* ZnF2(110), reaction Zn(acnac)2* → Zn vacancy + Zn(acnac)2(g) (acnac = 4-iminopent-2-en-2-olate) at a top Zn atom (originally bonded to 5 F), 1.65 nm² cell: ωB97M-V//r²SCAN+rVV10 (remark: not checked against measurements; a state may be metastable) etch product desorption energy 3.05 eV
* amorphous In-Ga-Zn oxide (In:Ga:Zn = 3:2:1), O atom (neighbours In at 2.11 Å (which has 6 O), In at 2.16 Å (6 O), Zn at 2.27 Å (5 O), In at 2.32 Å (6 O)), defect-free, quenched sample 3, 1 eV broadening, energy scale calibrated to ZnO's measured peak: r²SCAN with half a core hole (remark: such values missed their lab check; a learned potential made the glass) O K-edge XANES onset energy at σ = 0.25 Mb 531.16 eV, centre of gravity of the oxygen K-edge X-ray absorption spectrum over 528–548 eV 538.06 eV, O K-edge XANES peak energy (peak 1 of 3) 533.1 eV, E$_{peak}$ (O K-edge XAS, 2nd of 3 peaks) 540.3 eV, O K-edge photoabsorption peak location (no. 3 of 3) 546.7 eV
* MoCl$_5$ on clean β-Ga$_2$O$_3$(010), coverage 0.73 per nm², reacted: split into MoCl3 (on O) and 2 × Cl (on Ga), 2 Mo-Cl bonds opened: HSE06-D3//r²SCAN+rVV10 (remark: not checked against measurements; the surface is metastable, as it has a lower form; other products may be lower) E$_{ads}$ for reactive adsorption from the gas phase (negative if exothermic) -5.59 eV
* near-interface H interstitial at coherently strained In$_{0.5}$Ga$_{0.5}$As on InP(001), 3.1 Å into the In0.5Ga0.5As from interface 1, bonded to 1 As at charge +1, bonded to 1 Ga at charge -1, Fermi level at the VBM of In0.5Ga0.5As, against H2 molecules: r2SCAN (remark: one site in one model; its depth differs with its charge; not checked against measurements) ΔE$_f$, charge state -1 1.91 eV
* a regular Si-O bond near the interface of SiO2 on 4H-SiC(11-20), 0.2 Å into the 4H-SiC from interface 1, total charge 0, reaction: Si-O + H2O → Si-OH + H-O: r2SCAN (remark: one path at one site in one model; may include a change elsewhere in the stack; the products have a lower arrangement; only H's modes are counted, with one too many at the saddle; not checked against measurements) ZPE correction to E$_a$,fwd with ordinary hydrogen (protium) -0.019 eV, ZPE(TS) − ZPE(initial state), D isotope -0.014 eV, ZPVE correction to the reverse reaction barrier with H -0.008 eV, ΔE$_{ZPE}$,rev (D) -0.006 eV, reaction ZPE change, products minus reactants, with ¹H -0.011 eV, zero-point energy correction to the reaction energy, with deuterium -0.008 eV
* elementary step Al(N(CH$_3$)$_2$)2Cl* → Al(N(CH$_3$)$_2$)2* + Cl* over the Al–Ru-terminated (110) surface of RuAl: harmonic transition-state theory on RPBE//rev-vdW-DF2 log10 of the rate constant of the forward reaction in s⁻¹ at 200 °C 8.0, log10 of the rate constant of the forward reaction in s⁻¹ at 300 °C 8.9, log10 of the rate constant of the forward reaction in s⁻¹ at 400 °C 9.6, lg(k$_{rev}$/s⁻¹) at 300 °C, site-normalised, unit coverages 13.1, log10 of the reactive uptake coefficient per gas-surface collision at T = 300 °C -1.4
* wurtzite GaN with Zn on 25% of the cation sites and Ge on 25% of the cation sites, stress-free, one quasi-random Ga24Zn12Ge12N48 cell, single domain: r2SCAN (remark: not checked against measurements) stiffness tensor element c$_{11}$ 330 GPa, stiffness tensor element c$_{12}$ 125 GPa, stiffness tensor element c$_{13}$ 93 GPa, stiffness tensor element c$_{33}$ 372 GPa, stiffness tensor element c$_{44}$ 88 GPa
* lone V adatom on an octahedrally coordinated (1T) SnS$_2$ monolayer: r²SCAN+rVV10 (remark: may depend on the cell and k-mesh) shortest distance to an S atom at the transition state of the lowest-barrier hop 2.33 angstrom, height above the topmost atom of the clean surface at the saddle point of the lowest-barrier hop 1.14 angstrom, q$_{Bader}$ at the saddle point of the easiest hop 1.25 e, adatom spin moment magnitude (Hirshfeld) at the lowest-barrier hopping saddle point 2.73 Bohr magnetons
* H-covered Ge(100)-(2×1) at 1 ML (one H per dimer atom), reaction Ge-H* + AlCl3 → Ge-Cl* + AlHCl2 (ligand's swap with surface hydrogen), 1.28 nm² cell: transition-state theory on ωB97M-V//r²SCAN+rVV10 with a CCSD(T) cluster correction (remark: not checked against measurements; the products lie above the transition state) log10 of the reaction rate per free site in s⁻¹ from the gas at 1 Torr and 100 °C -1.4, log10 of the reaction rate per free site in s⁻¹ from the gas at 1 Torr and 200 °C -0.8, log10 of the reaction rate per free site in s⁻¹ from the gas at 1 Torr and 300 °C -0.4, log10 of the reaction rate per free site in s⁻¹ from the gas at 1 Torr and 400 °C -0.1, lg(k/s⁻¹), adsorbed state → TS, at 100 °C -1.1, lg(k/s⁻¹), adsorbed state → TS, at 200 °C 1.8
* gallium zinc oxide (amorphous, 5 Ga per 1 Zn), metal with a share of the trapped electrons at an O vacancy holding one H (charge -1; with two electrons trapped on metals): HSE06 ΔSCF on r²SCAN geometries (remark: not checked against measurements; a learned potential made the glass; some sites include a lasting rearrangement of the glass) intersite spread in the chemical shift of the Ga 2p photoelectron binding energy (1σ, restricted to the 52 sites where that atom is Ga) 0.25 eV
* a (110) superlattice of perovskite SrTiO3 and SrSnO3, 1 and 1 cation planes in turn, stress-free, space group P21, pseudocubic axes a ≤ b: LDA (remark: not checked against measurements; omits the quantum motion that keeps real SrTiO3 non-polar) average polar shift of Ti in the a direction 0.000 angstrom, average polar displacement of Ti along b 0.000 angstrom, polar displacement parallel to c averaged over titanium sites 0.135 angstrom, ionic polarisation using formal charges 10.6 μC cm⁻²
* the reactant complex of the gas-phase protolysis Pt(acac)2 + H2O2 → Pt(acac)(OOH) + Hacac, singlet; Hacac: acetylacetone (enol), acac: acetylacetonate: PW6B95-D3(BJ)//ωB97X-D3(BJ) (remark: not checked against measurements) relative enthalpy at 298 K (vs. separated reactants) -29.7 kJ/mol
* binding of C$_4$H$_4$O$_6$²⁻ to [Ti(H$_2$O)$_6$]³⁺ in water to give [Ti(C$_4$H$_4$O$_6$)(H$_2$O)$_4$]⁺ and 2 H$_2$O, ligand, in any protonation state: L-tartrate: ωB97M-V/SMD//B3LYP-D4 with no outer waters (remark: this method missed its lab check; the method's mean absolute error on like measurements is 9.3 log units) base-10 logarithm of the binding constant K at 25 °C 20.4, standard reaction free energy ΔG° at 25 °C -116.2 kJ/mol
* Al(CH3CH(CH2)CH3)3 adsorbed on Al/Ni-terminated NiAl(110) precovered with 1.2 iPr-dad per nm², 1.64 nm² cell, iPr-dad: 1,4-diisopropyl-1,4-diazabutadiene: r²SCAN+rVV10//rev-vdW-DF2 (remark: the same calculation in rev-vdW-DF2 missed its lab check on clean surfaces) adsorbate binding energy (negative = attractive) -1.00 eV
* 2×1-reconstructed 3C-SiC(001) surface, otherwise covered by H, band of the Si-H stretch of SiH bonded to two C and Si (one mode per cell) beside the reacting site before the step C2H2(g) → C2H2* (at the two atoms of one dimer (bare Si and bare Si)), 1.5 nm² cell: PBEsol harmonic normal-mode frequency 2139 cm⁻¹
* GaN(10$\bar{1}$0) + 4.1 Cl/nm² (adsorbed on the bare surface), 0.99 nm² cell: HSE06//r²SCAN+rVV10 VBM of the upper half of the slab vs. vacuum -7.28 eV, conduction band edge of the slab's upper half on the absolute (vacuum) scale -3.58 eV
* the first transition state in the aqueous cleavage of the Sc-O bond of ScF2(H2O)-OSc(OH)2(H2O) (a cluster model of Sc2O3) by HF2⁻, 3 further explicit waters, etchant at 1 mol/L, a path on which the metal first binds the new group; at this point: Sc-F forms: ωB97M-V/SMD//B3LYP-D4 WBI(Sc–O_leaving) 0.46, IAO net charge q(Sc) of the central atom 1.48 e, IAO charge q(O) of the leaving atom -0.85 e, Wiberg bond index (WBI) for the incipient Sc–F bond 0.10
* bare wurtzite ZnO(10-10), ordered monolayer of C6H6O (R-OH → RO* + H*, R = phenyl, H* on a surface anion), 2.39 molecules per nm², 2 per cell: r²SCAN+rVV10 on rev-vdW-DF2 geometries (remark: not checked against measurements) reaction energy per molecule relative to the uncoated surface and gas-phase molecules (negative = favorable) -2.34 eV
* Si(100)-(2×1) with one NH$_2$ and one H coadsorbed on each dimer in a non-alternating arrangement along the row, F atom (bonded to Si; 1.6 Å above the adsorbate-free surface's top heavy atom) of intact adsorbed SiF4, coverage 0.85 per nm²: r²SCAN ΔSCF on r²SCAN+rVV10 geometries (remark: its lab check passed, but had no case like this) F 1s binding energy (referenced to the vacuum level of the adsorbate-free surface, calibrated to one measured line) 690.12 eV
* beta-Si$_3$N$_4$ (0001) (clean surface), Cl atom (bonded to Si, and to Si of the surface; Cl-Si 2.22 Å, Cl-surface Si 2.25 Å; one of 2 alike) of intact adsorbed SiHCl3, coverage 0.67 per nm²: r²SCAN ΔSCF on r²SCAN+rVV10 geometries (remark: not checked against measurements; the surface is metastable, as it has a lower form; at best metastable, as a reacted form is lower) ΔBE(Cl 2p3/2) vs. Cl bonded to Si in SiHCl$_3$(g) 0.01 eV, initial-state term of ΔE$_B$(Cl 2p3/2) relative to Cl attached to Si in SiHCl$_3$ gas 1.74 eV, final-state component ΔE$_{final}$ of the Cl 2p3/2 shift from Cl bonded to Si in SiHCl$_3$ gas -1.73 eV
* amorphous In-Ga oxide (In:Ga = 1:2), O atom (bonded to 1 In and 3 Ga; 3.65 Å from the defect) at interstitial H (charge -1; as H on metal; nearest metals Ga at 1.5 Å, Ga at 1.9 Å, Ga at 2.8 Å, In at 3.0 Å and Ga at 3.1 Å): HSE06 on r²SCAN geometries (remark: such values missed their lab check; a learned potential made the glass; usually not the lowest form at this charge) electric quadrupole coupling constant C_Q of the O-17 nucleus -2.57 MHz
* the reaction CH3CH2OH* → CH2CH2OH* + H* on Ru(0001) precovered with 1.3 dmbd per nm², 1.59 nm² cell, dmbd: 2,3-dimethylbutadiene: harmonic transition-state theory on rev-vdW-DF2 (remark: this method missed its lab check on clean surfaces' barriers; any barrier to entering the layer is left out) log₁₀ of the reaction probability per gas-surface collision at 300 °C, without blocking by the layer -3.0
* TaN (tantalum nitride) (space group P$\bar{6}$m2, hexagonal), Os impurity, rich limits set by the pure elements or spontaneous vacancies, ignoring other compounds: r2SCAN (remark: this method missed its lab check) activation energy for Ta-vacancy-mediated diffusion at equilibrium under Ta-rich conditions, referenced to the most stable site 6.02 eV, equilibrium activation energy for diffusion by the Ta vacancy mechanism, relative to its most stable site (N-rich limit) 3.36 eV
* zinc-blende SiGe (space group F-43m), P on Ge's site next to P on Si's site, an ordered alloy, charge +1, spin 1/2, about C3v symmetry, nucleus: P with 3 Si at 2.30 Å, part of the defect, 2.68 Å from the atom with the most spin: PBEsol on HSE06 geometries (remark: the isotropic part lacks core polarization; in a test radical the isotropic part was over 25% off the all-electron value) isotropic ³¹P hyperfine coupling constant 709 MHz, axial hyperfine parameter b of phosphorus-31 (with A∥ = a + 2b) 73.0 MHz